Computed values

BaSrBiBr (R-3m) / r2SCAN+SOC / formation energy: -1.70 eV/atom
Zr-V-Mo-Ga compound Zr2VMoGa2 (P-4m2) / DFT (PBEsol) / formation energy: -0.45 eV/atom
NbSiBi (P4/nmm) / r2SCAN meta-GGA / formation energy: -0.22 eV/atom
KAgZn3S3O (Cm) / r2SCAN meta-GGA / formation energy: -0.94 eV/atom
cobalt platinum nickel silicide CoPt2NiSi2 (R3m) / r2SCAN meta-GGA / formation energy: -0.48 eV/atom
Lu2FeZnO6 (R-3) / mBEEF (remark: doubtful: it includes the strain energy of another functional's geometry) / formation energy: -2.56 eV/atom
strontium calcium mercury fluoride SrCaHgF6 (Imm2) / SevenNet-l3i5 (machine-learned potential) / formation energy: -3.14 eV/atom
NbAl (Cmmm) / RPA@r2SCAN / formation energy: -0.33 eV/atom
Ga3BNAs3 (Amm2) / optB86b-vdW (remark: doubtful: it includes the strain energy of another functional's geometry) / formation energy: -0.15 eV/atom
ScRhCu2 (I4/mmm) / DFT (PBEsol) / formation energy: -0.45 eV/atom
beryllium zinc selenide BeZn3Se4 (I-42m) / vdW-DF3-opt2 / formation energy: -0.70 eV/atom
Ti4AuAsO2 (P-6m2) / DFT-LDA / formation energy: -1.76 eV/atom
Ag-Pt-Zn compound Ag3Pt4Zn (I4/mmm) / DFT (PBEsol) / formation energy: -0.09 eV/atom
Hf2TaAlC4 (Pmmm) / optPBE-vdW / formation energy: -0.60 eV/atom
Nb4MoCN4 (P3m1) / DFT (PBEsol) / formation energy: -0.98 eV/atom
InPO2 (R-3m) / DFT-LDA / formation energy: -1.12 eV/atom